Simulation summary

bare monoclinic HfO2(-111), reaction Hf(NEtMe)4 → Hf(NEtMe)3* + NEtMe* (dissociative adsorption), 1.31 nm² cell / r2SCAN+rVV10 (remark: crowded by its periodic images; the saddle covers only a later part of the step) / net charge of the reacting O atom from Bader analysis of the transition state -1.32 e / net charge of the reacting N atom from Bader analysis of the transition state -1.25 e
2H-tungsten diselenide, Al dopant on a W site (Al(W)) / r2SCAN+rVV10 with HSE06 band edges (remark: a charge may not be stable; this method missed its lab check) / lowest stable charge state -3 e
amorphous SiO2 surface model (OH coverage = 4.1 nm⁻²), band of the O-H stretch of OH bonded to Si (one mode per cell) at the reacting site before the step O-H* + SiMe3(OEt) → O-SiMe3* + EtOH, lateral cell size 1.5 nm² / rev-vdW-DF2 (remark: such values missed their lab check in r2SCAN+rVV10; one small patch, and a learned potential made the glass) / harmonic normal-mode frequency 3706 1/cm
In-substituted wurtzite AlN (33.3% cation-site substitution), (0001) film, equibiaxial strain +2%, one SQS realization, cell contents Al32In16N48 / r2SCAN+rVV10 / effective coordination number of aluminum 4.0 / mean bond distance of Al to its bonded neighbours 1.927 angstrom / effective coordination number of indium 4.0 / mean bond distance of In to its bonded neighbours 2.147 angstrom / effective coordination number of nitrogen 3.7 / mean bond distance of N to its bonded neighbours 1.970 angstrom
a single Cu adatom on bare InAs(110) / r2SCAN+rVV10 (remark: this method missed its lab check on barriers; the adatom is metastable, as it's lower once it enters or rearranges the surface) / hopping diffusion barrier along the second easiest direction 0.956 eV
reaction Rh(Me-amd)(CO)2* → Rh(CH3NC(CH3)NCH2)(CO)2* + H* on Rh(111), Me-amd: N,N'-dimethylacetamidinate / optB88-vdW//rev-vdW-DF2 (remark: this method puts whole depositions too far uphill; a bond is so stretched that an adsorbate may be little more than its pieces; a ligand is bound by another atom than usual) / surface reaction energy ΔE, each adsorbate in its own cell -0.17 eV
the aqueous cleavage of the Si-N bond of Si(NH2)3-NH2 (a cluster model of silicon nitride) by HF2⁻, 3 further explicit waters, etchant at 1 mol/L, associative path / PBE0-D3(BJ)/SMD//B3LYP-D4 (remark: this method missed its lab check; ωB97M-V's Si-N barriers are far below those from measured etch rates) / maximum Gibbs energy rise from the reactants or any minimum to a later transition state at 25 °C 35.2 kJ/mol / common logarithm of the transition-state theory (TST) rate per bond per second in 1 molar etchant at 25 °C 6.6
the reaction Ru(dmpd)* → Ru(CH3C(CH2)CHC(CH2)CH2)* + H* on Ru(10-15), dmpd: 2,4-dimethylpentadienyl / r2SCAN+rVV10//rev-vdW-DF2 (remark: this method puts whole depositions too far uphill) / surface reaction energy ΔE, each adsorbate in its own cell -0.27 eV
β-silicon nitride, As dopant on a Si site (As(Si)), N↑ − N↓ equivalent to 1 μB at q = 0 and 0 μB at q = -1, higher-lying local minimum at q = -1 / HISS (remark: one charge is never the lowest (negative U); such values missed their lab check) / lattice relaxation energy in charge state 0, starting from the relaxed structure of charge state -1 1.54 eV / lattice relaxation energy in charge state -1, starting from the relaxed structure of charge state 0 1.45 eV
amorphous In2O3 (a-In2O3), O atom (bonded to 3 In; 2.56 Å from the defect) at an O vacancy holding one H (charge +1; as H on metal; the missing O was bonded to 4 In; nearest metals In at 2.0 Å, In at 2.1 Å, In at 2.4 Å, In at 2.4 Å and In at 3.7 Å) / LAK on r2SCAN geometries (remark: such values missed their lab check; a learned potential made the glass) / ¹⁷O NMR quadrupolar coupling parameter C_Q 4.00 MHz
the aqueous cleavage of the In-O bond of In(OH)F(H2O)-OIn(OH)2(H2O) (a cluster model of In2O3) by F⁻, 3 further explicit waters, etchant at 1 mol/L, a path on which the metal first binds the new group / ωB97M-V/C-PCM//B3LYP-D4 (remark: this method missed its lab check; the change with temperature is unreliable; rough, as its top isn't a saddle; the metal has fewer neighbors than in many solids, so may react far more easily than its film; the metal may hold too few waters; ωB97M-V's barriers on metals are below measured ones; forms with a further bridge, which can be much lower, were left out) / common logarithm of the transition-state theory (TST) rate per bond per second in 1 molar etchant at 80 °C 5.8
atomic H adsorbed on Ir(111) precovered with 1.2 (MeCp) per nm², simulation cell of 1.61 nm² in the surface plane / optB88-vdW//rev-vdW-DF2 (remark: the same calculation in rev-vdW-DF2 missed its lab check on clean surfaces) / E_form (ref. H2(g)) -0.39 eV